Calculated properties

Pa₂BiS₆ (P-1, triclinic) by r2SCAN+rVV10 => volume 21 Å³ per atom
Ta₃N₂ (Pmn2₁, orthorhombic) by r²SCAN => volume 12 Å³ per atom